First-principles data

1. YMgCu4 (F-43m), (311) surface: DFT-r2SCAN specific surface energy 1.44 J/m^2
2. NiPd2Te2 (C2), (112) surface, no spin: DFT-r2SCAN specific surface energy 0.60 J/m^2
3. NiAl<sub>3</sub> (nickel trialuminide) (C2/m), (110) facet, ISPIN = 1: DFT-r2SCAN specific surface energy 1.23 J/m^2
4. KNi<sub>2</sub>P<sub>4</sub> (101) surface (I4/mmm), ISPIN = 1: DFT-PBEsol specific surface energy 0.72 J/m^2
5. O<sub>13</sub>Ta<sub>4</sub>Zn<sub>3</sub> (103) surface (P-1): DFT-r2SCAN specific surface energy 1.16 J/m^2
6. GeO<sub>12</sub>Rb<sub>2</sub>W<sub>3</sub> (110) surface (P4<sub>3</sub>32): DFT-r2SCAN specific surface energy 0.77 J/m^2
7. Li<sub>3</sub>Sn (331) surface (Fm-3m): DFT-r2SCAN (remark: perhaps lowered by a distortion) specific surface energy 0.66 J/m^2
8. Sr10O(AsO4)6 (P-6), (0001) surface: DFT-r2SCAN (remark: may be polar) specific surface energy 0.67 J/m^2
9. Ni3Ti-type Pd<sub>3</sub>Ti (10-11) surface: DFT-r2SCAN specific surface energy 1.98 J/m^2
10. KO<sub>3</sub>W (100) surface (Pm-3m): DFT-r2SCAN specific surface energy 1.12 J/m^2
11. AuO<sub>2</sub>Sc (21-30) surface (P6<sub>3</sub>/mmc): DFT-r2SCAN specific surface energy 1.05 J/m^2
12. Al<sub>2</sub>Fe<sub>4</sub>TiW (100) surface (I4<sub>1</sub>/amd), ISPIN = 1: DFT-r2SCAN specific surface energy 3.62 J/m^2
13. PdPt5 (P-3m1), (0001) surface: DFT-r2SCAN specific surface energy 1.54 J/m^2
14. Cu(NO<sub>3</sub>)<sub>2</sub> (cupric nitrate) (P4<sub>1</sub>2<sub>1</sub>2), (112) facet: r2SCAN+U+rVV10 specific surface energy 0.13 J/m^2
15. Pt<sub>7</sub>Y<sub>6</sub>Zn (11-20) surface (R-3): DFT-r2SCAN specific surface energy 1.14 J/m^2
16. VS (vanadium monosulfide) (P6<sub>3</sub>/mmc), (100) facet: DFT-r2SCAN specific surface energy 1.31 J/m^2